Computed values

| crystal | space group | functional | remark | energy of mixing from SnGe3Se2S2 and SnPb3Se2S2 in the Pm structure [meV/atom] |
|---|---|---|---|---|
| SnPbGe2Se2S2 | P1 | AM05 | doubtful: it includes the strain energy of another functional's geometry | 4.891 |